Computed values

With DFT (r2SCAN), we obtain for Al$_{16}$AuCu$_{7}$ in Fm-3m, #225 a magnetic moment of 0.0 μB/atom.
With r²SCAN+U, we obtain for Ba2U2O7 in Imma (remark: the magnetic order is undecided) a magnetic moment of 0.0 μB/atom.
Calculations on HfSi$_{3}$ in Cmcm, #63 with DFT (r2SCAN) yield a magnetic moment of 0.0 μB/atom.
With DFT (r2SCAN), we obtain for TiGeO$_{4}$ in Pmn2$_{1}$, #31 a magnetic moment of 0.0 μB/atom.